{"compound": "stannite CuInS4Zn2", "space_group": "I-42m", "system": "uniaxial strain ∥ [110]: +0.8%", "method": "PET-MAD-S 1.6 (machine-learned potential)", "lowest zone-center optical phonon frequency (negative if imaginary) [cm⁻¹]": 78.23}
{"compound": "Ag2BeI4", "space_group": "I-42m", "method": "r2SCAN", "average high-frequency dielectric constant": 4.168, "static refractive index n(0) averaged over directions": 2.042, "refractive index difference n_e − n_o": 0.008}
{"compound": "AlCu2InNi2Ti2", "space_group": "P-4m2", "method": "PET-OMat-S (machine-learned potential)", "G_H [GPa]": 54.85, "VRH Young's modulus [GPa]": 145.3, "C11 [GPa]": 234.4, "C12 [GPa]": 61.49, "C13 [GPa]": 118.7, "C33 [GPa]": 179.2}
{"compound": "iodine (I)", "space_group": "P2/c", "system": "ε_biax = -1% in the (001) plane", "method": "rVV10", "longest I–X distance (X = first-shell neighbor) [Å]": 3.005, "(001) out-of-plane strain [%]": 1.322}
{"compound": "Mo3N4W", "space_group": "P-6m2", "system": "uniaxial strain ∥ [11-20]: +0.8%", "method": "AM05", "mean density of states in a window of roughly ±0.2 eV centred on E_F [states/eV per atom]": 0.523}
{"compound": "IrSiY2", "space_group": "Amm2", "system": "uniaxial strain ∥ [001]: -2%", "method": "HSE06", "lowest zone-center optical phonon frequency (negative if imaginary) [cm⁻¹]": 86.27}
{"compound": "Au5La", "space_group": "P4/mmm", "method": "MS2", "volume per atom [Å3/atom]": 19.8}
{"compound": "B2Pt6Y", "space_group": "P6/mmm", "method": "r2SCAN", "mean density of states in a window of roughly ±0.2 eV centred on E_F [states/eV per atom]": 0.271}